Simulation summary

Compound, Symmetry, Case, Functional, Remark, Result
bare α-Al2O3(0001), -, "surface O atom (bonded to 2 Al, and to Si of the adsorbate; 0.4 Å above the adsorbate-free surface's top heavy atom) beside reacted SiHMe3 (split into C2H7Si (on Al and O) and CH3 (on Al)), coverage 0.73 per nm²", r2SCAN ΔSCF on r2SCAN+rVV10 geometries, "its lab check passed, but had no case like this; other products may be lower", "O 1s BE (vs. E_vac of the adsorbate-free surface, one-point calibration to experiment) 536.82 eV; O 1s CLS relative to the substrate component 1.48 eV; O 1s initial-state shift vs. the substrate line 1.44 eV; ΔBE_final(O 1s) vs. substrate peak 0.04 eV"
gaseous SH(OMe)⁻, -, "doublet, anion of: hydrido(methoxo)sulfur", ωB97X-D3(BJ), -, centre-to-ligand S–H distance 1.336 Å; S–O distance 2.363 Å; angle subtended at S by H and O 80 deg
zinc-blende SiGe, F-43m, "B on Si's site next to interstitial O, an ordered alloy, charge -1, atom: Ge with 1 O at 1.81 Å, 1 B at 2.09 Å and 2 Si at 2.41 Å, 1.8 Å from the defect", PBEsol ΔSCF on r2SCAN geometries, such values missed their lab check; one k-point can split like atoms by about 0.3 eV; it made Ge-O's shifts about four times too small, Ge 2p core-level shift relative to the perfect crystal -0.04 eV
Si (Fd-3m) with As on 0.463% of the Si sites (2.3×10²⁰ cm⁻³), -, "periodic array of neutral dopants, at the undoped r2SCAN lattice, no spin-orbit coupling", DFT (r2SCAN), not checked against measurements, free-electron count per dopant 1